According to LC-ωPBE-D3(BJ)/SMD//B3LYP-D4, the aqueous cleavage of the Si-O bond of Si(CH3)(OH)2-OSiH3 (a cluster model of a low-k organosilicate) by water (helped by F⁻) (microsolvated by 3 extra waters, 1 mol/L etchant, associative route) (remark: this method missed its lab check; the change with temperature is unreliable) has a log10 of the Eyring rate per bond in s⁻¹ (80 °C, 1 mol/L of etchant) of -2.4.
According to LC-ωPBE-D3(BJ)/SMD//B3LYP-D4, aqueous Zr-O scission with HF as the etching species (ZrF3-OZr(OH)3 cluster for ZrO2) (microsolvated by 3 extra waters, 1 mol/L etchant, metal binds the entering ligand first) (remark: this method missed its lab check; the change with temperature is unreliable; the metal has fewer neighbors than in many solids, so may react far more easily than its film; the metal may hold too few waters; ωB97M-V's barriers on metals are below measured ones; forms with a further bridge, which can be much lower, were left out) has a log10 of the Eyring rate per bond in s⁻¹ (80 °C, 1 mol/L of etchant) of 3.8.
At the LC-ωPBE-D3(BJ)/SMD//B3LYP-D4 level, Si–Si bond cleavage in the SiGe cluster model SiH2(OH)-Si(SiH3)2GeH3 by HF2⁻ in aqueous solution (microsolvated by 3 extra waters, 1 mol/L etchant, associative route) (remark: this method missed its lab check; the change with temperature is unreliable; rough, as its top isn't a saddle) shows a log10 of the Eyring rate per bond in s⁻¹ (80 °C, 1 mol/L of etchant) of 2.5.
At the r2SCAN-D4/SMD//B3LYP-D4 level, OH⁻ attack on a SiF3-Ge(SiH3)3 cluster representing SiGe with Si–Ge bond rupture in aqueous medium (microsolvated by 3 extra waters, 1 mol/L etchant, associative route) (remark: this method missed its lab check; the change with temperature is unreliable; rough, as its top isn't a saddle; ωB97M-V's barriers for Ge and SiGe are far above those from measured etch rates) shows a log10 of the Eyring rate per bond in s⁻¹ (80 °C, 1 mol/L of etchant) of 6.4.
At the LC-ωPBE-D3(BJ)/SMD//B3LYP-D4 level, the aqueous cleavage of the Ga-O bond of GaCl2(H2O)-OGa(OH)2(H2O) (a cluster model of Ga2O3) by HF2⁻ (3 further explicit waters, etchant at 1 mol/L, a path on which the metal first binds the new group) (remark: this method missed its lab check; the change with temperature is unreliable; another path, with a much lower barrier, may be taken instead; the metal has fewer neighbors than in many solids, so may react far more easily than its film; the metal may hold too few waters; ωB97M-V's barriers on metals are below measured ones; forms with a further bridge, which can be much lower, were left out) shows a log10 of the Eyring rate per bond in s⁻¹ (80 °C, 1 mol/L of etchant) of 7.2.
At the DLPNO-CCSD(T)/CBS//B3LYP-D4 plus ωB97M-V/SMD solvation level, Si(OSiH3)F2–OSiH3 + H3O⁺(aq) (Si–O acid hydrolysis, SiO2 cluster model) (microsolvated by 2 extra waters, 1 mol/L etchant, associative route) (remark: this method missed its lab check; the change with temperature is unreliable; a lower path may exist; probably too high, as the hydronium must stay beside the bond) shows a log10 of the Eyring rate per bond in s⁻¹ (80 °C, 1 mol/L of etchant) of -2.2 and a log10 of the Eyring rate per bond in s⁻¹ (160 °C, 1 mol/L of etchant) of -1.0.
According to LC-ωPBE-D3(BJ)/SMD//B3LYP-D4, the splitting of the germanium model compound Ge(GeH3)(OH)2-GeH3 at the Ge-Ge bond by the HF2⁻ anion in water (microsolvated by 6 extra waters, 1 mol/L etchant, associative route) (remark: this method missed its lab check; the change with temperature is unreliable; ωB97M-V's barriers for Ge and SiGe are far above those from measured etch rates) has a log10 of the Eyring rate per bond in s⁻¹ (80 °C, 1 mol/L of etchant) of -9.2.
According to LC-ωPBE-D3(BJ)/SMD//B3LYP-D4, the aqueous oxidation of the Si-H bond of Si-H at a corner of a ten-atom cage cut from silicon and capped with H, as on a (111) face (a cluster model of silicon) by ClO⁻ (extra explicit H2O: 3, etchant: 1 mol/L, reaction type: multistep oxidation) (remark: this method missed its lab check; the change with temperature is unreliable; only the oxidant's O transfer was searched, and its Cl transfer may be much faster) has a log10 of the Eyring rate per bond in s⁻¹ (80 °C, 1 mol/L of etchant) of -6.9.
At the PBE0-D3(BJ)/SMD//B3LYP-D4 level, Si(OSiH3)(CH3)2–OSiH3 + F⁻(aq) (Si–O cleavage, low-k OSG cluster model) (microsolvated by 3 extra waters, 1 mol/L etchant, associative route) (remark: this method missed its lab check; the change with temperature is unreliable) shows a log10 of the Eyring rate per bond in s⁻¹ (80 °C, 1 mol/L of etchant) of -2.0.
According to ωB97M-V/C-PCM//B3LYP-D4, the aqueous cleavage of the Si-O bond of Si(OH)3-OGe(OH)3 (a cluster model of SiGe's oxide) by two HF (explicit solvation by 3 extra waters, 1 molar etchant in preassociated form, associative channel) (remark: this method missed its lab check; the change with temperature is unreliable; a lower path may exist) has a log10 of the Eyring rate per bond in s⁻¹ (80 °C, 1 mol/L of preassociated etchant) of 2.4.
According to DLPNO-CCSD(T)/CBS//B3LYP-D4 plus ωB97M-V/SMD solvation, the aqueous Si-Si bond oxidation reaction SiH(SiH3)2-SiH3 + H2O2 (cluster model of silicon) ([etchant] = 1 mol/L, no additional explicit waters, single-step oxidation) (remark: this method missed its lab check; the change with temperature is unreliable; another saddle is lower in this method) has a log10 of the Eyring rate per bond in s⁻¹ (80 °C, 1 mol/L of etchant) of -13.6.
At the r2SCAN-D4/SMD//B3LYP-D4 level, the aqueous cleavage of the Si-O bond of Si(OH)2-O in the ring Si(OH)2O(SiH2O)3 (a cluster model of SiO2) by F⁻ with NH4⁺ (explicit solvation by 3 extra waters, 1 molar etchant in preassociated form, associative channel) (remark: this method missed its lab check; the change with temperature is unreliable) shows a log10 of the Eyring rate per bond in s⁻¹ (80 °C, 1 mol/L of preassociated etchant) of 3.1.
At the PBE0-D3(BJ)/SMD//B3LYP-D4 level, aqueous Sn-O scission with HF as the etching species (SnF3-OSn(OH)3 cluster for SnO2) (microsolvated by 3 extra waters, 1 mol/L etchant, metal binds the entering ligand first) (remark: this method missed its lab check; the change with temperature is unreliable; the metal has fewer neighbors than in many solids, so may react far more easily than its film; the metal may hold too few waters; ωB97M-V's barriers on metals are below measured ones; forms with a further bridge, which can be much lower, were left out) shows a log10 of the Eyring rate per bond in s⁻¹ (80 °C, 1 mol/L of etchant) of 3.2.
At the LC-ωPBE-D3(BJ)/SMD//B3LYP-D4 level, OH⁻ attack on Si(SiH3)3–Cl (molecular model of silicon after a halogen etch) in water with rupture of the Si–Cl bond (reactants plus 3 explicit H2O, etchant conc. 1 M, direct non-adduct route) (remark: this method missed its lab check; the change with temperature is unreliable) shows a log10 of the Eyring rate per bond in s⁻¹ (80 °C, 1 mol/L of etchant) of 5.5.
At the PBE0-D3(BJ)/SMD//B3LYP-D4 level, aqueous oxidation of a corner SiF-Si linkage in an H-terminated 10-atom Si cluster that represents the (111) surface, by the HO2⁻ ion (extra explicit H2O: 3, etchant: 1 mol/L, reaction type: multistep oxidation) (remark: this method missed its lab check; the change with temperature is unreliable) shows a log10 of the Eyring rate per bond in s⁻¹ (80 °C, 1 mol/L of etchant) of 5.6.
At the r2SCAN-D4/SMD//B3LYP-D4 level, the aqueous cleavage of the Si-O bond of Si(NH2)3-OSiH3 (a cluster model of silicon oxynitride) by HO2⁻ (keeping its O-O bond) (microsolvated by 3 extra waters, 1 mol/L etchant, associative route) (remark: this method missed its lab check; the change with temperature is unreliable; probably overstates the barrier, as another protonated group would leave first) shows a log10 of the Eyring rate per bond in s⁻¹ (80 °C, 1 mol/L of etchant) of 2.7.